1. monoclinic HfO2 (P21/c), Ti on Hf's site next to interstitial N, net spin 0 μB at charge +1 and 1 μB at charge 0, in a metastable form at charge 0: DD-r²SCAN (remark: one charge is never the lowest (negative U); the host also self-traps holes; such values missed their lab check) vertical emission energy for recombination of a valence band hole with the defect in charge state 0 2.90 eV, Franck-Condon photoionization energy for hole release from charge +1 4.88 eV
2. Rh (111) surface, no adsorbates, etch step CCl4(g) → CCl3 (on 2 Rh) + Cl (on 3 Rh), where the CCl3 is held only through its Cl, with no bond from its C to the surface (CCl4 breaking its C-Cl bond), 0.99 nm² cell: rev-vdW-DF2//r²SCAN+rVV10 (remark: not checked against measurements; a far lower form of the product probably exists; its electronic state is in doubt; r2SCAN+rVV10's magnetism here may be an artefact) reaction energy ΔEr from the isolated reactants to the product -1.23 eV
3. an O vacancy near the interface of amorphous Y2O3 on amorphous SiO2, 2.7 Å into the amorphous Y2O3 from interface 1, at a site bonded to 4 Y, Fermi level at the VBM of amorphous Y2O3, against O2 molecules: HSE06 hybrid DFT (remark: one site in one model; a nearby site is lower; a lower state of another sort isn't counted; not checked against measurements) defect formation energy in charge state +1 2.71 eV
4. rearranged amorphous SiO2 with OH, then modified by adding 0.7 HF per nm², recoil ejection of SiF(OH) from the surface, kick along the outward normal to the group SiF(OH) as a whole, which has 2 Si-O bonds to the surface and whose Si lies 2.58 Å below the highest atom, 1.45 nm² cell at 0 K: r²SCAN+rVV10 on r²SCAN geometries (remark: not checked against measurements; a learned potential made the glass) unrelaxed binding energy of SiF(OH) (cost of removal as a neutral unit, all atoms fixed) 11.21 eV
5. amorphous Ga-Zn oxide (Ga:Zn = 2:1), O atom (of those within 4 Å) whose 1s level changes most at interstitial H (charge -1): LAK ΔSCF on r²SCAN geometries (remark: not checked against measurements; a learned potential made the glass; without the cell's charged background, about 0.2 eV higher per unit of positive charge; some sites include a lasting rearrangement of the glass; most sites probably have a lower form) site-averaged O 1s CLS (32 sites, site BE minus mean O BE in the defect-free film) -0.30 eV, XPS binding-energy shift of O 1s from the oxygen average in the defect-free film (lowest value among 32 sites) -1.10 eV, O 1s chemical shift with respect to the average O 1s binding energy in the defect-free film, highest of 32 sites 0.73 eV, O 1s core-level binding energy shift relative to the O average in the defect-free film, averaged over the 14 sites bonded to 2 Ga and 1 Zn -0.39 eV, O 1s core-level binding energy shift relative to the O average in the defect-free film, averaged over the 4 sites bonded to 2 Ga and 2 Zn -0.06 eV, O 1s XPS binding-energy shift from the element's average in the defect-free film (mean over the 7 sites 3-fold coordinated by Ga) 0.01 eV
6. bare GaN(10-10), ordered monolayer of the carboxylic acid C13H26O2 (R-COOH → RCOO* + H*, R = dodecyl, H* on a surface anion), 2.43 molecules per nm², 2 per cell: optB88-vdW on rev-vdW-DF2 geometries (remark: this kind of calculation missed its lab check; such changes were mostly too negative) work function shift ΔΦ on coating (vacuum-level step, excluding band bending) -1.06 eV
7. bare Mo(110), O atom (bonded to C, and to 2 Mo of the surface; one of 2 alike) of intact adsorbed Co(CO)3(NO), coverage 0.89 per nm²: r²SCAN+rVV10 bond length d(O-C) 1.33 Å, minimum O–Mo bond distance to the substrate 2.18 Å, longest adsorbate–surface O–Mo bond 2.28 Å, height h above the top non-H atom of the adsorbate-free slab 1.8 Å
8. hexagonal La2O3, Ni incorporated on the La sublattice, charge -1, spin 1, about C3v symmetry, nucleus: La with 7 O at 2.33 to 2.80 Å, 3.32 Å from the atom with the most spin, mean of 3 alike: r²SCAN on HSE06 geometries atomic spin population (Voronoi partitioning) -0.001 electrons
9. NbOI2-structured monolayer NbOF2, relaxed from a polar start: DFT-LDA (remark: not checked against measurements; it has no polar well; another form is lower than the polar one) unit-cell length along the metal–oxygen chain direction 3.806 Å, lattice constant along the halogen-bridged axis 5.869 Å
10. Si-O bond breaking by acid hydrolysis (H3O⁺, aqueous) in the Si(OSiH3)(OH)2-OSiH3 cluster model of SiO2, 4 further explicit waters, etchant at 1 mol/L, associative path: ωB97M-V/SMD//B3LYP-D4 (remark: this method missed its lab check; probably too high, as the hydronium must stay beside the bond) free energy of activation ΔG_act (25 °C, max. rise from reactants or any prior minimum) 81.1 kJ mol⁻¹, log10(k_Eyring/s⁻¹) per bond at 25 °C with 1 mol/L etchant -1.4, Eyring log(k2/M⁻¹ s⁻¹) per bond at 25 °C and infinite dilution -1.4
11. an O vacancy near the interface of amorphous Al2O3 on ZnO(11-20), 0.5 Å into the ZnO from interface 1: r2SCAN meta-GGA (remark: one site in one model; a metastable level in HSE06; the same calculation in HSE06 missed its lab check) thermodynamic charge transition level ε(+1/0) referenced to the ZnO valence band maximum 0.94 eV
12. the aqueous cleavage of the Si-N bond of Si(CH2SiH3)(OH)2-NHSiH3 (a cluster model of SiCN) by H2F3⁻, 3 further explicit waters, etchant at 1 mol/L, associative path: r²SCAN-D4/SMD//B3LYP-D4 (remark: this method missed its lab check; the change with temperature is unreliable; ωB97M-V's Si-N barriers are far below those from measured etch rates) log10(k_Eyring/s⁻¹) per bond at 80 °C with 1 mol/L etchant 4.2
13. clean (110) face of TiO2 in the rutile structure, C atom (in C2H5Zn; bonded to 2 H, C and Zn) of the adsorbed product of the step ZnEt2 → ZnEt* + Et*, coverage 0.87 per nm²: r²SCAN on r²SCAN+rVV10 geometries (remark: the product may have lower forms) ground-state QTAIM charge of C -0.23 e, Bader charge of C with the core hole (hole charge included) -1.13 e, increase in the adsorbate's Bader electron population with the core hole (an overestimate of the charge transfer) 0.19
14. amorphous In-Ga-Zn oxide (In:Ga:Zn = 4:2:3), O atom (bonded to 2 In and 1 Zn; to 1 In, 1 Ga and 1 Zn without the defect; 2.52 Å from the defect) at an O vacancy with one H 2.7 Å away (charge -1; as H on metal; the missing O was bonded to 1 In, 1 Ga and 1 Zn; the metals nearest to the vacant site are Zn at 1.8 Å, In at 1.8 Å, In at 2.8 Å, In at 2.9 Å and Ga at 3.1 Å): r2SCAN meta-GGA (remark: not checked against measurements; a learned potential made the glass; metals trap two of the electrons, and in HSE06 such forms are almost never as stable as charge +1; without the cell's charged background, about 0.2 eV higher per unit of positive charge; with the core hole its sign may differ) initial-state O 1s core-level binding energy shift relative to the O average in the defect-free film -0.46 eV, O 1s binding energy shift in the initial-state approximation, relative to the same atom without the defect -0.51 eV
15. the reaction CoCp(CO)* → Co(CO)* + (Cp)* on Co/Si-terminated CoSi2(110): r²SCAN+rVV10//rev-vdW-DF2 (remark: this method puts whole depositions too far uphill) reaction energy E_rxn, non-interacting separate adsorbates -0.83 eV
16. RuAl (Pm-3m, #221), Ga incorporated on the Ru sublattice, rich limits set by the pure elements or spontaneous vacancies, ignoring other compounds: PBEsol on r²SCAN geometries (remark: not checked against measurements) Ga impurity formation energy in the Ru-rich limit, referenced to bulk Ga 0.40 eV, Ga impurity formation energy in the Al-rich limit, referenced to bulk Ga -0.85 eV
17. the reaction SiClI* → SiCl* + I* on Ni/Si-terminated NiSi(010) (axes b < a < c): harmonic transition-state theory on RPBE//rev-vdW-DF2 log10(kf/s⁻¹) at 200 °C 10.3, log10(kf/s⁻¹) at 300 °C 10.7, log10(kf/s⁻¹) at 400 °C 11.0, log10 of the reverse rate coefficient in s⁻¹ per surface site at 300 °C, for unit coverages of the reacting species 7.2
18. SiH2I2(ads) → SiHI2(ads) + H(ads) on Si-terminated IrSi(011), axes b < a < c, at an Si precoverage of 7.6 nm⁻², 1.57 nm² cell: RPBE//rev-vdW-DF2 (remark: it binds differently on the clean surface) difference in gas-referenced transition-state energy between the covered and clean surfaces (covered − clean) 0.30 eV
19. bulk GaP (F-43m) in which 3.12% of the phosphorus sites are occupied by oxygen (impurity density 7.7×10²⁰ cm⁻³), periodic array of neutral dopants, at the undoped r2SCAN lattice, no spin-orbit coupling: TASK on r²SCAN geometries (remark: not checked against measurements) calculated majority-spin in-gap impurity band centroid above the valence band edge 1.51 eV, calculated lowest energy of the dopant-induced majority-spin band in the gap, referenced to the top of the valence band 1.07 eV, calculated highest energy of the dopant-induced gap band in the majority spin channel with respect to the VBM 1.63 eV, fractional occupation of the majority-spin impurity band in the band gap 93 %, proportion of the impurity-induced majority-spin gap states residing on oxygen 9 %, in-gap IB weight on the NN atoms of O (majority spin, ↑) 38 %
20. CaCu9Cd2 (P4/mbm, #127), r2SCAN structure: PBEsol + Boltzmann transport with a constant mean free path (remark: the same calculation in r2SCAN missed its lab check) normal Hall coefficient at 295 K (low field along a, negative for n-type conduction) -0.619 ×10⁻¹⁰ m³/C, low-field ordinary RH (295 K, H ∥ c) -1.84 ×10⁻¹⁰ m³/C, ordinary Hall effect (OHE) coefficient averaged over orientations at 295 K (weak field, negative for electrons) -1.03 ×10⁻¹⁰ m³/C
21. non-crystalline In-Zn oxide of metal composition In:Zn = 5:1, O atom (bonded to 3 In and 1 Zn; 3.13 Å from the defect) at an O vacancy holding two H (charge +2; as one H on metal and a hydroxyl; the missing O was bonded to 3 In; nearest metals In at 1.9 Å, In at 2.2 Å, In at 2.7 Å, In at 3.1 Å and In at 3.3 Å): r2SCAN meta-GGA (remark: not checked against measurements; a learned potential made the glass; without the cell's charged background, about 0.2 eV higher per unit of positive charge; with the core hole its sign may differ) initial-state O 1s core-level binding energy shift relative to the O average in the defect-free film 0.51 eV, O 1s binding energy shift in the initial-state approximation, relative to the same atom without the defect 0.49 eV
22. layered hexagonal (held flat) Al0.67Sc0.33N with Hf on 8.33% of the cation sites and C on 8.33% of the anion sites, stress-free, one quasi-random Al28Sc16Hf4C4N44 cell: DFT-LDA (remark: not checked against measurements) energy difference from the wurtzite phase, E − E_wurtzite 34.0 meV per formula unit
23. Si(100)-(2×1), with one H on each dimer atom, band of the rock of CH3 bonded to O (4 modes per cell) at the reacting site after the step Si-H* + SiPh(OMe)3 → Si-SiPh(OMe)2* + MeOH, 1.2 nm² cell: DFT (PBEsol) (remark: the product may have lower forms) intensity-weighted band center in the harmonic approximation 1150 1/cm
24. tetragonal (P42/nmc) Hf0.25Zr0.75O2 with Gd on 6.25% of the cation sites and compensating vacancies on 1.56% of the O sites, stress-free, one quasi-random Zr23Hf7Gd2O63 cell: HSE06 on r²SCAN+rVV10 geometries (remark: not checked against measurements; 4f levels left out) highest occupied state relative to that of the ferroelectric Pca2_1 phase (anion alignment) -0.06 eV, ΔEC relative to the polar Pca21 phase (aligned at the anions) 0.73 eV